Simulation summary

Crystal & Case & Theory & Remark & Energy of the bulk counterpart under the same strain above the strain-free bulk P21/c phase [meV per cation] \\
\hline
substrate-free Hf₀.₅Zr₀.₅O₂ film 8 cation layers thick, cut parallel to the (112) plane of the tetragonal P42/nmc crystal & indexing basis (a, b, c) = (3.6, 3.6, 5.2) Å, interleaved Hf and Zr planes, ε∥ = -3% (biaxial), both faces bare & r2SCAN on r2SCAN+rVV10 geometries & not checked against measurements & 184.4 \\
substrate-free HfO₂ film with a thickness of 8 cation layers, cut parallel to the (011) plane of the polar Pca21 crystal & unpassivated film, in-plane lattice biaxially strained by +3%, c is the polar axis, surface names follow its pre-relaxation polarization & one-shot HSE06 on r2SCAN+rVV10 orbitals and geometries & not checked against measurements & 132.1 \\
a free-standing (010) film of 6 cation layers cut from antipolar orthorhombic (Pbca) ZrO2 & indexed on a 10.1 × 5.3 × 5.1 Å cell, at +3% biaxial strain, bare & r2SCAN on r2SCAN+rVV10 geometries & not checked against measurements & 102.6 \\